{"compound": "amorphous HfO2 with 6.7 OH per nm²", "system": "octylphosphonic acid adsorbed, 2.39 nm² cell, gas at 10 Pa", "method": "transition-state theory on HSE06-D3(BJ)//r²SCAN+rVV10", "remark": "not checked against measurements; one patch of a glass that a learned potential made", "log10 θeq of the intact molecule at 250 °C, neglecting reactions": 0.0}
{"compound": "clean (100)-oriented TiN surface", "system": "H2 adsorbed on a full inhibitor layer of butylamine (bound by BuNH2 → C4H10N* + ½ H2; 5.6 per nm²), 1.78 nm² periodic slab, gas held at 10 Pa", "method": "transition-state theory on r²SCAN+rVV10", "remark": "this method missed its lab check on layers' densities and losses", "log10 θeq of the intact molecule at 250 °C, neglecting reactions": -9.9}
{"compound": "pristine W(110)", "system": "H2 adsorbed on a full inhibitor layer of N,N-dimethylaniline (bound by PhNMe2 → C8H10N* + ½ H2; 2.0 per nm²), 1.48 nm² periodic slab, gas held at 10 Pa", "method": "transition-state theory on r²SCAN+rVV10", "remark": "this method missed its lab check on layers' densities and losses", "log10 θeq of the intact molecule at 250 °C, neglecting reactions": -7.7}
{"compound": "amorphous SiO2 with 4.1 OH per nm²", "system": "(cyclopentadienyl)tris(dimethylamido)zirconium adsorbed on a full inhibitor layer of (dimethylamino)trimethylsilane (bound by SiMe3(NMe2) + H* → SiC3H9* + C2H7N; 2.8 per nm²), less one molecule per cell,, 1.45 nm² cell, gas at 10 Pa", "method": "transition-state theory on r²SCAN+rVV10", "remark": "not checked against measurements; one patch of a glass that a learned potential made; the slab has a lower form; with estimated vibrations", "log10 θeq of the intact molecule at 250 °C, neglecting reactions": -8.8}